DFT results

Our DFT code (PBE) run on ruthenium (0001) with an overlayer of platinum (strain +2%, temperature 250 °C, pressure 10000 Pa) (remark: counted from water less hydrogen) finished: energy of adsorbed oxygen = 1.84 eV
RPBE run on Pt/Ir(111) at 40 °C and 10000 Pa (remark: counted from water less hydrogen) finished: energy of adsorbed oxygen = 2.00 eV
VASP (RPBE) run on Os(0001) (T = 25 °C, p = 1000 Pa) (remark: counted from water less hydrogen) finished: energy of adsorbed oxygen = 0.07 eV
RPBE run on +2% strained Pt(111) at 100 Pa and 400 °C (remark: counted from water less hydrogen) finished: energy of adsorbed oxygen = 1.34 eV
Our DFT code (PBE) run on Rh(111) at +1.3% strain, 100 °C, 100 Pa (remark: counted from water less hydrogen) finished: energy of adsorbed oxygen = 0.66 eV